Relaxed structures from a DFT study of a Si vacancy near the interface of Si2N2O on Si(001)

They can include metastable forms and reference structures, such as a clean host or a free molecule. Learned potentials proposed many of the starting structures, and made any amorphous part.

A periodic cell (H8N50O25Si160, charge -2), relaxed in r2SCAN:
243
Lattice="11.5491 0 0 0 11.5491 0 -0.0578 0.2343 28.0609" pbc="T T T"
O 7.341 7.47 0.09
N 11.326 0.213 0.162
N 3.501 3.314 0.361
Si 9.498 3.889 0.735
Si 6.534 11.47 0.675
Si 1.383 0.313 0.892
Si 5.1 3.675 0.939
Si 5.883 7.609 0.874
Si 1.364 7.739 0.917
Si 9.7 0.072 0.987
Si 10.473 7.768 1.02
Si 2.072 3.995 1.15
Si 1.895 9.781 2.05
Si 5.812 1.781 2.123
Si 9.623 5.827 2.121
Si 5.96 9.622 2.109
Si 5.587 5.681 2.21
Si 9.527 2.029 2.264
Si 9.753 9.647 2.265
Si 1.671 2.054 2.423
Si 1.923 5.948 2.382
Si 3.893 9.721 3.401
Si 3.803 1.878 3.51
Si 7.64 5.754 3.498
Si 7.625 1.94 3.613
Si 11.482 5.733 3.635
Si 7.782 9.577 3.593
Si 0.09 9.713 3.636
Si 3.824 5.886 3.72
Si 11.362 2.001 3.762
Si 3.825 3.834 4.909
Si 7.68 7.661 4.947
Si 11.536 7.73 4.948
Si 3.861 7.856 4.945
Si 7.695 11.537 4.948
Si 3.82 11.554 4.916
Si 7.664 3.86 4.959
Si 11.514 11.584 5.043
Si 11.48 3.896 5.087
Si 1.926 3.827 6.329
Si 5.72 3.855 6.314
Si 1.922 7.745 6.316
Si 9.605 7.703 6.334
Si 5.761 7.754 6.337
Si 1.922 11.566 6.342
Si 5.747 11.558 6.296
Si 9.556 3.859 6.396
Si 9.582 11.544 6.373
Si 1.936 5.774 7.648
Si 1.918 1.923 7.729
Si 5.701 1.921 7.704
Si 5.723 5.783 7.67
Si 9.594 5.783 7.721
Si 9.594 9.629 7.731
Si 1.895 9.651 7.718
Si 5.739 9.675 7.709
Si 9.622 1.914 7.751
Si 7.651 1.975 9.034
Si 0.012 5.742 9.026
Si 7.647 5.808 9.05
Si 0.025 1.842 9.141
Si 3.817 5.751 9.056
Si -0.017 9.63 9.101
Si 3.821 9.646 9.099
Si 7.654 9.694 9.073
Si 3.782 1.847 9.156
Si 7.649 0.101 10.421
Si 0.016 3.822 10.427
Si 3.795 3.822 10.448
Si 7.66 3.878 10.433
Si 0.076 7.652 10.382
Si 3.754 7.676 10.386
Si 7.643 7.745 10.383
Si 0.114 11.476 10.598
Si 3.682 11.48 10.62
Si 9.636 7.736 11.632
Si 5.696 7.731 11.706
Si 9.605 11.638 11.721
Si 5.722 0.107 11.778
Si 5.724 3.872 11.806
Si 9.621 3.884 11.774
Si 1.918 7.917 11.83
Si 1.895 3.785 11.87
Si 1.873 11.059 12.453
Si 1.925 5.87 13.033
Si 5.672 9.682 13.006
Si 9.636 9.666 12.96
Si 5.741 5.827 13.111
Si 9.586 5.87 13.051
Si 9.669 1.974 13.179
Si 1.885 1.84 13.317
Si 5.706 2.005 13.262
Si 0.151 10.043 14.042
Si 3.592 9.914 14.095
Si 7.663 9.549 14.189
Si -0.023 6.053 14.348
Si 7.735 1.956 14.508
Si 7.681 5.798 14.452
Si 3.821 5.875 14.472
Si 3.781 2.042 14.739
Si -0.026 2.09 14.712
Si 0.057 8.163 15.488
Si 3.72 7.969 15.553
Si 7.663 11.39 15.567
Si 7.609 7.773 15.718
Si 0.004 4.257 15.823
Si 7.83 3.91 15.882
Si 3.807 11.481 15.87
Si 11.427 11.529 15.896
Si 3.821 4.086 16.068
Si 9.617 8.308 16.812
Si 5.839 10.73 16.853
Si 1.859 7.937 17.006
Si 5.615 8.226 16.966
Si 9.38 11.178 17.128
Si 5.901 3.716 17.197
Si 1.826 11.158 17.211
Si 9.748 4.473 17.291
Si 1.807 4.696 17.288
O 9.285 1.066 17.98
N 1.69 6.369 17.98
N 1.901 9.496 17.955
N 9.131 9.643 18.016
N 6.084 2.237 18.253
H 10.084 3.441 18.3
O 5.278 7.295 18.346
Si 9.807 6.652 18.375
O 1.508 3.565 18.478
N 1.93 0.703 18.584
N 6.316 4.738 18.605
Si 6.159 0.529 18.684
N 8.287 7.212 19.005
Si 1.731 2.25 19.384
Si 5.489 6.028 19.361
Si 8.313 8.895 19.418
Si 8.848 1.5 19.462
Si 6.64 3.31 19.486
Si 1.125 6.604 19.631
N 11.031 7.095 19.602
N 4.862 11.254 19.586
Si 3.317 0.383 19.679
Si 1.663 9.497 19.652
H 7.942 6.697 19.809
N 7.501 0.512 19.855
N 3.372 2.091 19.949
O 6.825 9.415 19.906
N 8.236 3.053 19.963
N 4.104 5.182 19.967
O 0.092 9.699 20.039
N 2.117 7.951 20.315
O 10.116 1.206 20.435
Si 4.115 3.457 20.632
N 2.528 10.668 20.588
Si 10.85 8.431 20.69
Si 5.517 10.045 20.711
O 5.707 3.173 20.832
N 1.333 5.364 20.753
O 6.267 6.527 20.772
N 0.803 2.533 20.915
N 9.229 8.819 20.905
Si 2.994 5.516 21.209
N 4.732 8.626 21.414
Si 7.497 0.362 21.566
Si 10.847 2.103 21.575
Si 8.426 3.29 21.674
O 10.037 3.525 21.791
Si 1.335 3.949 21.752
N 3.052 3.922 21.849
Si 3.078 8.162 21.781
N 6.033 11.156 21.969
H 7.683 4.456 22.129
Si 5.912 7.477 22.067
O -0.035 8.193 22.165
Si 2.422 10.804 22.259
N 8.715 11 22.32
Si 8.687 9.314 22.446
N 8.034 1.792 22.481
N 3.057 6.614 22.496
O 3.613 0.194 22.729
N 7.18 8.482 22.723
O 1.075 11.444 22.832
N 2.586 9.282 22.97
Si 5.14 0.336 23.203
N 10.751 1.446 23.2
Si 9.134 0.736 23.393
N 5.17 2.048 23.376
H 6.045 2.555 23.388
N 0.809 4.289 23.42
N 5.385 6.398 23.436
H 6.815 8.789 23.626
Si 11.093 8.08 23.725
Si 0.808 1.105 23.878
N 2.197 2.142 23.947
O 7.943 6.061 23.856
N 10.524 6.506 23.938
N 9.732 9.138 23.891
Si 3.774 5.991 23.964
Si 3.873 2.616 24.29
N 3.499 4.329 24.425
Si 11.313 5.109 24.419
Si 6.519 5.979 24.596
Si 2.192 9.367 24.627
Si 1.891 3.697 24.654
Si 9.202 5.944 24.819
N 0.877 8.219 24.827
N 5.414 11.364 24.802
H 1.77 10.699 24.945
N 8.521 11.577 24.893
N 9.87 4.355 25.015
H 5.232 10.415 25.101
O 6.541 4.487 25.238
Si 9.206 10.043 25.26
O 0.559 0.731 25.441
N 3.205 6.794 25.392
O 6.428 7.136 25.749
O 3.448 9.302 25.734
N 0.665 5.537 25.871
Si 1.507 6.988 25.864
N 4.122 2.075 25.959
Si 5.416 0.975 26.063
N 6.86 1.958 26.139
O 8.085 9.195 26.099
O 8.902 6.683 26.236
N 9.789 1.741 26.324
N 1.637 3.252 26.325
O 10.417 10.492 26.261
Si 8.254 0.98 26.367
Si 9.758 3.437 26.447
Si 10.976 0.48 26.538
Si 6.872 3.625 26.603
Si 7.692 7.712 26.596
Si 3.544 7.945 26.646
Si 2.936 2.429 27.139
Si 0.798 4.42 27.26
N 8.368 3.882 27.368
N 1.981 7.667 27.386
O 5.446 11.652 27.45
O 5.777 4.218 27.592
N 10.787 3.981 27.695
O 4.706 8.003 27.733
H 10.01 8.137 27.667
O 2.393 1.007 27.774
N 8.138 0.275 27.997

A periodic cell (H8N50O25Si160, charge -1, net moment 1 μB), relaxed in r2SCAN:
243
Lattice="11.5491 0 0 0 11.5491 0 -0.0578 0.2343 28.0609" pbc="T T T"
O 7.346 7.473 0.09
N 11.336 0.228 0.166
N 3.513 3.325 0.365
Si 9.505 3.91 0.736
Si 6.549 11.491 0.68
Si 1.393 0.33 0.896
Si 5.111 3.694 0.942
Si 5.891 7.625 0.87
Si 1.38 7.759 0.918
Si 9.711 0.097 0.989
Si 10.491 7.799 1.014
Si 2.087 4.016 1.148
Si 1.917 9.804 2.049
Si 5.841 1.814 2.135
Si 9.645 5.862 2.112
Si 5.98 9.643 2.107
Si 5.609 5.706 2.212
Si 9.548 2.058 2.27
Si 9.777 9.675 2.267
Si 1.693 2.079 2.426
Si 1.947 5.973 2.382
Si 3.92 9.756 3.397
Si 3.83 1.917 3.514
Si 7.671 5.806 3.49
Si 7.657 1.991 3.631
Si 11.504 5.772 3.63
Si 7.807 9.616 3.589
Si 0.116 9.746 3.634
Si 3.85 5.924 3.718
Si 11.387 2.037 3.767
Si 3.86 0.041 4.913
Si 3.868 3.879 4.91
Si 7.716 7.707 4.95
Si 0.019 7.767 4.948
Si 3.896 7.895 4.943
Si 7.734 11.575 4.947
Si -0.002 0.07 5.041
Si 7.72 3.934 4.963
Si 11.517 3.94 5.084
Si 1.962 0.063 6.331
Si 5.79 0.055 6.292
Si 1.965 3.891 6.319
Si 5.778 3.933 6.304
Si 1.96 7.789 6.31
Si 5.8 7.804 6.335
Si 9.645 7.754 6.34
Si 9.61 3.932 6.414
Si 9.621 11.585 6.378
Si 1.967 1.985 7.696
Si 5.798 1.995 7.661
Si 9.653 1.968 7.738
Si 1.984 5.833 7.656
Si 5.774 5.85 7.687
Si 1.946 9.697 7.707
Si 5.796 9.722 7.71
Si 9.638 9.673 7.748
Si 9.663 5.861 7.757
Si 0.062 1.951 9.09
Si 3.881 1.998 9.053
Si 7.706 1.992 9.058
Si 3.859 5.834 9.071
Si 7.703 5.836 9.065
Si 0.093 5.853 9.077
Si 0.049 9.689 9.101
Si 3.873 9.712 9.086
Si 7.702 9.718 9.095
Si 0.027 3.901 10.417
Si 3.842 3.901 10.444
Si 7.692 3.898 10.444
Si 3.86 7.763 10.418
Si 7.721 7.766 10.403
Si 3.858 0.111 10.455
Si 7.72 0.105 10.463
Si 0.172 7.777 10.478
Si 0.13 11.59 10.51
Si 5.785 7.709 11.742
Si 9.703 7.741 11.673
Si 5.769 0.119 11.821
Si 1.908 3.909 11.826
Si 5.756 3.873 11.818
Si 9.644 3.891 11.785
Si 9.691 11.643 11.768
Si 2.092 7.915 11.967
Si 2.055 11.572 11.99
Si 5.806 9.656 12.996
Si 9.802 9.657 12.993
Si 5.755 5.8 13.146
Si 1.956 5.869 13.129
Si 9.608 5.859 13.075
Si 9.681 1.98 13.202
Si 1.905 2.024 13.271
Si 5.72 2.01 13.288
Si 2.516 9.789 13.672
Si 7.781 9.536 14.195
Si 0.208 9.835 14.335
Si -0.029 5.998 14.404
Si 7.745 1.93 14.537
Si 3.847 5.811 14.538
Si 7.699 5.77 14.471
Si -0.017 2.04 14.714
Si 3.765 1.999 14.727
Si 3.615 7.934 15.471
Si 3.56 11.318 15.582
Si 7.601 11.35 15.589
Si 7.548 7.75 15.711
Si 11.489 8.003 15.693
Si 7.832 3.882 15.906
Si 0.005 4.193 15.859
Si 11.38 11.486 15.957
Si 3.803 4.014 16.088
Si 5.658 10.684 16.715
Si 5.504 8.184 16.904
Si 9.5 8.208 16.898
Si 1.842 7.859 17.052
Si 5.879 3.68 17.19
Si 1.777 11.098 17.219
Si 9.306 11.112 17.156
Si 9.741 4.411 17.332
Si 1.805 4.651 17.327
O 9.275 1.017 17.976
N 1.69 6.304 18.032
N 1.895 9.447 17.968
N 9.062 9.581 18.048
N 6.054 2.198 18.23
H 10.091 3.352 18.305
O 5.231 7.26 18.309
O 1.492 3.513 18.496
Si 9.745 6.576 18.454
Si 6.096 0.484 18.627
N 1.939 0.659 18.567
N 6.273 4.7 18.597
N 8.234 7.136 19.093
Si 5.444 6 19.346
Si 8.812 1.458 19.45
Si 1.716 2.199 19.399
Si 6.605 3.269 19.474
Si 8.267 8.834 19.461
N 11.001 7.054 19.63
N 4.832 11.195 19.553
Si 3.299 0.337 19.681
Si 1.094 6.56 19.666
Si 1.64 9.458 19.666
N 7.456 0.464 19.81
N 8.204 3.014 19.939
H 7.89 6.653 19.917
O 6.784 9.372 19.917
N 3.353 2.041 19.966
N 4.068 5.141 19.967
O 0.063 9.666 20.023
N 2.082 7.915 20.334
O 10.081 1.17 20.425
Si 4.089 3.417 20.637
N 2.504 10.636 20.597
Si 10.826 8.409 20.704
Si 5.478 10.012 20.711
O 5.682 3.13 20.822
N 1.304 5.321 20.782
O 6.204 6.501 20.768
N 0.782 2.485 20.921
N 9.205 8.79 20.927
Si 2.97 5.476 21.223
N 4.695 8.602 21.421
Si 7.46 0.33 21.537
Si 10.816 2.067 21.564
Si 8.4 3.265 21.649
O 10.012 3.496 21.764
Si 1.315 3.902 21.768
Si 3.048 8.131 21.796
N 3.032 3.881 21.858
N 5.992 11.139 21.953
H 7.663 4.438 22.1
Si 5.876 7.454 22.069
O 11.5 8.199 22.176
Si 2.4 10.778 22.271
N 8.671 10.976 22.317
N 8.004 1.766 22.448
N 3.037 6.581 22.505
Si 8.658 9.291 22.463
N 7.146 8.462 22.725
O 1.051 11.423 22.832
O 3.589 11.712 22.754
N 2.561 9.256 22.98
Si 5.122 0.319 23.205
N 10.722 1.422 23.191
Si 9.101 0.718 23.379
N 5.15 2.031 23.366
H 6.024 2.539 23.37
N 0.786 4.258 23.432
N 5.369 6.381 23.443
H 6.773 8.769 23.624
Si 11.081 8.08 23.737
Si 0.785 1.09 23.871
O 7.937 6.058 23.854
N 10.521 6.501 23.938
N 9.711 9.131 23.904
N 2.18 2.123 23.952
Si 3.761 5.972 23.974
Si 3.858 2.602 24.286
N 3.483 4.312 24.428
Si 11.306 5.104 24.424
Si 6.513 5.978 24.597
Si 2.183 9.363 24.638
Si 1.877 3.676 24.661
Si 9.196 5.944 24.818
N 0.862 8.221 24.845
N 5.42 11.362 24.807
H 1.773 10.7 24.948
N 8.513 11.582 24.895
N 9.861 4.357 25.023
H 5.249 10.412 25.112
O 6.542 4.489 25.242
Si 9.194 10.047 25.269
O 0.548 0.723 25.437
N 3.199 6.786 25.399
O 6.422 7.139 25.748
O 3.448 9.296 25.735
N 0.662 5.535 25.874
Si 1.501 6.988 25.871
N 4.123 2.074 25.958
Si 5.42 0.98 26.063
N 6.863 1.967 26.143
O 8.069 9.206 26.108
O 8.9 6.693 26.232
N 9.791 1.747 26.331
N 1.636 3.246 26.337
O 10.401 10.498 26.276
Si 8.256 0.99 26.366
Si 10.973 0.483 26.542
Si 9.759 3.441 26.455
Si 6.876 3.634 26.608
Si 7.687 7.717 26.592
Si 3.547 7.941 26.646
Si 2.946 2.436 27.142
Si 0.801 4.424 27.262
N 8.37 3.89 27.38
N 1.985 7.668 27.391
O 5.455 11.672 27.461
O 5.784 4.237 27.596
N 10.791 3.988 27.702
O 4.706 8.01 27.739
H 10.024 8.166 27.662
O 2.409 1.015 27.785
N 8.148 0.293 28.006

A periodic cell (H8N50O25Si160, charge -1, net moment 1 μB), relaxed in r2SCAN:
243
Lattice="11.5491 0 0 0 11.5491 0 -0.0578 0.2343 28.0609" pbc="T T T"
O 7.343 7.476 0.1
N 11.32 0.217 0.171
N 3.497 3.318 0.368
Si 9.491 3.896 0.736
Si 6.532 11.476 0.679
Si 1.376 0.32 0.9
Si 5.095 3.682 0.943
Si 5.883 7.618 0.877
Si 1.356 7.747 0.917
Si 9.694 0.081 0.992
Si 10.463 7.781 1.025
Si 2.068 4.004 1.151
Si 5.808 1.794 2.132
Si 9.609 5.84 2.124
Si 5.953 9.632 2.113
Si 1.886 9.79 2.053
Si 5.577 5.695 2.212
Si 9.518 2.041 2.27
Si 9.745 9.659 2.273
Si 1.664 2.067 2.427
Si 1.911 5.959 2.383
Si 3.885 9.738 3.4
Si 3.795 1.897 3.514
Si 7.623 5.778 3.504
Si 7.619 1.963 3.625
Si 11.469 5.75 3.635
Si 7.771 9.598 3.598
Si 0.082 9.728 3.639
Si 3.812 5.907 3.717
Si 11.354 2.019 3.765
Si 3.813 3.859 4.907
Si 3.846 7.877 4.944
Si 3.809 11.572 4.916
Si 11.501 0.053 5.043
Si 7.646 3.891 4.969
Si 7.662 7.687 4.955
Si 11.521 7.747 4.95
Si 7.681 11.556 4.955
Si 11.467 3.915 5.088
Si 1.915 3.864 6.325
Si 5.697 3.879 6.324
Si 9.591 7.731 6.337
Si 1.908 7.768 6.314
Si 5.739 7.78 6.344
Si 1.91 11.591 6.338
Si 5.729 11.578 6.302
Si 9.541 3.908 6.396
Si 9.57 11.568 6.375
Si 5.669 1.939 7.711
Si 1.896 1.957 7.712
Si 9.564 1.956 7.726
Si 1.931 5.807 7.655
Si 5.719 5.812 7.676
Si 9.602 5.828 7.74
Si 1.877 9.676 7.713
Si 5.715 9.701 7.723
Si 9.572 9.653 7.737
Si 7.612 1.988 9.043
Si 11.519 1.963 9.071
Si 0.027 5.829 9.057
Si 3.812 5.772 9.06
Si 7.648 5.822 9.051
Si 3.786 9.66 9.111
Si 7.632 9.707 9.081
Si 11.519 9.668 9.098
Si 3.741 1.876 9.162
Si 7.556 0.108 10.429
Si -0.009 3.895 10.425
Si 7.645 3.892 10.435
Si 3.807 7.693 10.403
Si 7.673 7.753 10.382
Si 3.794 3.849 10.453
Si 0.125 7.739 10.454
Si 11.485 11.607 10.469
Si 3.611 11.497 10.63
Si 9.656 7.764 11.647
Si 9.512 0.13 11.725
Si 5.748 7.706 11.716
Si 1.883 3.864 11.844
Si 5.719 3.862 11.816
Si 9.602 3.914 11.777
Si 5.642 11.626 11.826
Si 2.034 7.897 11.914
Si 1.606 11.432 12.178
Si 9.668 9.704 12.949
Si 5.682 9.63 13.031
Si 5.757 5.805 13.13
Si 1.958 5.867 13.1
Si 9.594 5.892 13.059
Si 9.628 2.006 13.185
Si 1.828 1.979 13.312
Si 5.679 1.992 13.271
Si 0.216 10.101 13.993
Si 3.606 9.589 14.133
Si 7.7 9.557 14.199
Si -0.018 6.071 14.36
Si 7.705 1.96 14.525
Si 3.86 5.779 14.523
Si 7.699 5.801 14.469
Si 3.75 1.957 14.723
Si 11.479 2.129 14.72
Si 0.118 8.191 15.466
Si 7.641 11.391 15.577
Si 3.81 7.819 15.672
Si 7.654 7.778 15.729
Si -0.009 4.279 15.84
Si 3.747 11.347 15.79
Si 7.823 3.914 15.898
Si 11.44 11.55 15.877
Si 3.806 3.986 16.09
Si 9.67 8.322 16.81
Si 5.808 10.698 16.838
Si 1.889 7.904 17.028
Si 5.678 8.189 17.027
Si 9.376 11.183 17.116
Si 5.899 3.683 17.213
Si 1.821 11.126 17.213
Si 9.739 4.478 17.306
Si 1.801 4.67 17.305
O 9.314 1.063 17.977
N 1.685 6.342 17.992
N 1.899 9.469 17.96
N 9.161 9.65 18.007
N 6.097 2.206 18.252
H 10.093 3.448 18.308
Si 9.835 6.657 18.378
O 5.34 7.281 18.41
O 1.492 3.536 18.482
N 1.952 0.682 18.569
N 6.316 4.705 18.617
Si 6.162 0.5 18.681
N 8.308 7.224 18.981
Si 1.736 2.225 19.391
Si 5.514 5.995 19.402
Si 8.334 8.9 19.419
Si 8.861 1.479 19.463
Si 6.647 3.275 19.494
N 11.042 7.08 19.617
N 4.87 11.228 19.585
Si 3.329 0.362 19.68
Si 1.133 6.584 19.651
Si 1.67 9.476 19.662
N 7.514 0.486 19.844
H 7.949 6.702 19.774
N 3.378 2.071 19.948
O 6.839 9.405 19.9
N 8.247 3.03 19.962
N 4.12 5.161 19.992
O 0.099 9.684 20.041
N 2.127 7.932 20.322
O 10.127 1.182 20.434
Si 4.122 3.431 20.648
N 2.533 10.653 20.588
Si 10.859 8.42 20.702
Si 5.529 10.023 20.717
O 5.713 3.133 20.836
N 1.344 5.339 20.763
O 6.306 6.492 20.802
N 0.812 2.505 20.92
N 9.238 8.809 20.908
Si 3.002 5.492 21.23
N 4.747 8.599 21.414
Si 7.505 0.346 21.563
Si 10.854 2.078 21.578
Si 8.437 3.275 21.674
O 10.05 3.505 21.785
Si 1.34 3.923 21.763
Si 3.092 8.144 21.79
N 3.057 3.895 21.861
N 6.038 11.144 21.968
H 7.697 4.445 22.125
Si 5.929 7.456 22.083
O -0.025 8.185 22.173
Si 2.43 10.793 22.262
N 8.721 10.987 22.322
N 8.041 1.778 22.476
N 3.059 6.598 22.509
Si 8.696 9.303 22.453
O 3.621 0.189 22.719
N 7.188 8.475 22.731
O 1.082 11.43 22.835
N 2.602 9.271 22.973
Si 5.145 0.329 23.205
N 10.756 1.429 23.204
Si 9.138 0.723 23.396
N 5.175 2.041 23.383
H 6.049 2.547 23.404
N 0.808 4.273 23.426
N 5.388 6.39 23.451
H 6.815 8.799 23.624
Si 11.1 8.074 23.734
Si 0.812 1.088 23.884
O 7.945 6.055 23.869
N 10.527 6.5 23.942
N 9.739 9.133 23.898
N 2.199 2.129 23.956
Si 3.777 5.981 23.98
Si 3.874 2.607 24.297
N 3.498 4.319 24.434
Si 11.315 5.101 24.422
Si 6.522 5.97 24.61
Si 2.202 9.361 24.629
Si 1.89 3.684 24.662
Si 9.207 5.941 24.828
N 0.885 8.216 24.831
N 5.412 11.356 24.805
H 1.785 10.695 24.942
N 8.523 11.571 24.896
N 9.871 4.351 25.021
H 5.233 10.406 25.105
O 6.539 4.475 25.242
Si 9.207 10.036 25.267
O 0.559 0.716 25.448
N 3.209 6.785 25.406
O 3.455 9.295 25.737
O 6.428 7.122 25.768
N 0.665 5.533 25.875
Si 1.509 6.984 25.87
N 4.121 2.07 25.968
Si 5.414 0.968 26.067
N 6.859 1.952 26.144
O 8.081 9.189 26.099
O 8.907 6.681 26.246
N 9.789 1.738 26.329
N 1.632 3.244 26.333
O 10.412 10.487 26.275
Si 8.253 0.977 26.368
Si 10.974 0.475 26.544
Si 9.757 3.433 26.453
Si 6.869 3.618 26.609
Si 7.694 7.707 26.604
Si 3.545 7.942 26.653
Si 2.935 2.427 27.146
Si 0.794 4.419 27.262
N 8.365 3.879 27.373
N 1.98 7.668 27.393
O 5.444 11.651 27.458
O 5.778 4.217 27.6
N 10.783 3.982 27.704
O 4.705 8.011 27.742
H 9.995 8.154 27.674
O 2.393 1.008 27.789
N 8.135 0.278 28.004

A periodic cell (H8N50O25Si160), relaxed in r2SCAN:
243
Lattice="11.5491 0 0 0 11.5491 0 -0.0578 0.2343 28.0609" pbc="T T T"
O 7.354 7.482 0.097
N 11.33 0.234 0.169
N 3.506 3.327 0.365
Si 9.501 3.912 0.728
Si 6.546 11.491 0.677
Si 1.385 0.333 0.899
Si 5.104 3.695 0.939
Si 5.895 7.63 0.872
Si 1.372 7.758 0.917
Si 9.705 0.1 0.988
Si 10.483 7.8 1.015
Si 2.078 4.017 1.145
Si 5.83 1.815 2.135
Si 9.632 5.862 2.11
Si 5.971 9.646 2.107
Si 1.904 9.804 2.05
Si 5.595 5.709 2.207
Si 9.536 2.062 2.268
Si 9.766 9.677 2.266
Si 1.68 2.083 2.428
Si 1.927 5.97 2.385
Si 3.907 9.757 3.394
Si 3.817 1.919 3.513
Si 7.654 5.811 3.484
Si 7.643 1.999 3.629
Si 11.482 5.766 3.637
Si 7.794 9.622 3.588
Si 0.101 9.745 3.636
Si 3.834 5.925 3.713
Si 11.371 2.039 3.768
Si 3.841 0.042 4.909
Si 3.846 3.882 4.908
Si 7.693 7.71 4.943
Si -0.005 7.766 4.95
Si 3.875 7.896 4.938
Si 7.714 11.581 4.943
Si 11.526 0.07 5.041
Si 7.693 3.945 4.959
Si 11.486 3.934 5.099
Si 1.942 0.066 6.327
Si 5.769 0.058 6.288
Si 1.944 3.892 6.322
Si 5.752 3.939 6.304
Si 1.937 7.789 6.306
Si 5.777 7.806 6.33
Si 9.614 7.755 6.337
Si 9.565 3.935 6.425
Si 9.597 11.588 6.375
Si 1.942 1.982 7.697
Si 5.77 1.998 7.657
Si 9.585 1.964 7.743
Si 1.96 5.837 7.658
Si 5.746 5.856 7.686
Si 1.92 9.698 7.699
Si 5.77 9.724 7.704
Si 9.597 9.674 7.741
Si 9.63 5.872 7.765
Si 7.64 1.944 9.096
Si 0.008 2 9.053
Si 3.863 2.002 9.053
Si 3.833 5.841 9.075
Si 7.667 5.822 9.072
Si 0.07 5.878 9.079
Si 0.01 9.705 9.079
Si 3.846 9.714 9.077
Si 7.664 9.703 9.102
Si -0.002 0.092 10.433
Si 0.005 3.929 10.417
Si 3.83 3.906 10.444
Si 7.673 3.873 10.44
Si 3.858 7.775 10.423
Si 7.695 7.753 10.407
Si 3.835 0.108 10.451
Si 0.141 7.813 10.478
Si 7.6 11.59 10.53
Si 9.674 7.735 11.673
Si 9.608 0.099 11.766
Si 1.923 0.21 11.823
Si 5.748 3.798 11.809
Si 9.624 3.891 11.785
Si 1.897 3.987 11.818
Si 5.772 7.65 11.767
Si 2.08 7.977 11.953
Si 5.637 11.499 11.969
Si 9.682 9.657 12.974
Si 5.79 5.719 13.126
Si 1.969 5.941 13.147
Si 9.607 5.858 13.078
Si 9.643 1.983 13.203
Si 5.691 1.939 13.294
Si 1.858 2.102 13.252
Si 5.605 9.421 13.256
Si 2.197 10.045 13.396
Si 7.716 9.486 14.237
Si 0.055 9.884 14.322
Si -0.024 6.012 14.401
Si 7.717 1.908 14.549
Si 7.715 5.747 14.489
Si 3.897 5.788 14.509
Si 3.727 1.969 14.691
Si 11.5 2.068 14.71
Si 3.955 7.904 15.501
Si 3.51 11.248 15.538
Si 7.591 11.329 15.6
Si 0.014 8.021 15.662
Si 7.663 7.713 15.765
Si 7.843 3.862 15.919
Si 0.01 4.213 15.861
Si 11.351 11.522 15.965
Si 3.813 3.991 16.082
Si 5.66 10.665 16.733
Si 9.609 8.212 16.927
Si 1.935 7.916 17.002
Si 5.686 8.163 17.017
Si 5.896 3.671 17.204
Si 1.762 11.102 17.211
Si 9.3 11.113 17.17
Si 9.755 4.405 17.343
Si 1.832 4.669 17.305
O 9.268 1.023 17.973
N 1.762 6.348 17.981
N 1.921 9.459 17.953
N 9.106 9.578 18.057
N 6.065 2.189 18.233
H 10.129 3.342 18.302
O 5.302 7.264 18.389
N 1.973 0.672 18.535
O 1.526 3.532 18.476
Si 9.79 6.568 18.469
Si 6.109 0.481 18.642
N 6.297 4.689 18.607
N 8.275 7.133 19.092
Si 1.741 2.214 19.383
Si 5.495 5.981 19.397
Si 8.827 1.456 19.457
Si 6.624 3.254 19.483
Si 8.304 8.829 19.473
Si 1.154 6.575 19.643
N 11.05 7.042 19.63
N 4.85 11.188 19.564
Si 3.319 0.34 19.677
Si 1.665 9.46 19.661
N 7.47 0.463 19.813
N 8.225 3.012 19.94
H 7.928 6.648 19.915
O 6.819 9.373 19.915
N 3.373 2.044 19.953
N 4.11 5.136 19.988
O 0.086 9.652 20.005
N 2.127 7.923 20.32
O 10.105 1.164 20.415
N 2.506 10.649 20.585
Si 4.112 3.408 20.651
N 1.35 5.324 20.749
Si 10.862 8.396 20.708
Si 5.509 10.004 20.722
O 5.703 3.11 20.829
O 6.264 6.479 20.807
N 0.798 2.493 20.897
N 9.24 8.775 20.935
Si 3.002 5.471 21.234
N 4.729 8.588 21.42
Si 7.48 0.327 21.544
Si 10.838 2.064 21.556
Si 8.422 3.263 21.654
O 10.035 3.493 21.754
Si 1.329 3.908 21.754
Si 3.08 8.13 21.799
N 3.047 3.873 21.861
N 6.014 11.135 21.96
H 7.686 4.437 22.104
Si 5.91 7.448 22.092
O -0.01 8.199 22.178
Si 2.416 10.784 22.264
N 8.698 10.974 22.309
N 8.025 1.763 22.448
N 3.052 6.582 22.509
Si 8.687 9.29 22.468
N 7.171 8.471 22.732
O 3.606 11.731 22.718
O 1.066 11.422 22.83
N 2.593 9.264 22.974
Si 5.131 0.324 23.204
N 10.742 1.422 23.184
Si 9.124 0.715 23.377
N 5.162 2.036 23.371
H 6.039 2.538 23.404
N 0.798 4.264 23.414
N 5.381 6.385 23.456
H 6.787 8.81 23.616
Si 11.104 8.081 23.738
Si 0.8 1.087 23.873
N 2.189 2.125 23.95
O 7.944 6.058 23.862
N 10.53 6.506 23.932
N 9.738 9.136 23.903
Si 3.773 5.974 23.985
Si 3.865 2.603 24.291
N 3.489 4.314 24.429
Si 11.314 5.104 24.41
Si 6.523 5.973 24.61
Si 2.202 9.365 24.634
Si 1.881 3.68 24.656
Si 9.208 5.949 24.82
N 0.884 8.223 24.84
N 5.412 11.359 24.804
H 1.796 10.705 24.937
N 8.523 11.577 24.888
N 9.871 4.359 25.015
H 5.24 10.409 25.108
O 6.542 4.479 25.239
Si 9.207 10.044 25.27
O 0.553 0.717 25.437
N 3.211 6.786 25.407
O 3.458 9.296 25.737
O 6.431 7.126 25.767
N 0.674 5.531 25.86
Si 1.512 6.986 25.87
N 4.123 2.073 25.962
Si 5.418 0.975 26.064
N 6.863 1.959 26.138
O 8.078 9.2 26.1
O 8.914 6.693 26.237
N 9.793 1.747 26.325
N 1.634 3.243 26.331
O 10.406 10.497 26.283
Si 8.259 0.986 26.36
Si 9.761 3.442 26.447
Si 10.976 0.484 26.541
Si 6.875 3.625 26.605
Si 7.697 7.715 26.599
Si 3.552 7.943 26.652
Si 2.942 2.434 27.142
Si 0.8 4.423 27.254
N 8.371 3.888 27.371
N 1.988 7.667 27.394
O 5.452 11.667 27.461
O 5.784 4.227 27.596
N 10.789 3.993 27.697
O 4.712 8.019 27.742
H 10.016 8.169 27.665
O 2.405 1.016 27.792
N 8.146 0.293 28.003
